Simulation summary

1. La-Pd-In compound LaPd2In2 (#11), element: In: r2SCAN field gradient Vzz at In -10.23 10²¹ V/m², asymmetry η of the gradient at In 0.24, quadrupole coupling of ¹¹⁵In 190.9 MHz, frequency of ¹¹⁵In's highest NQR line 31.7 MHz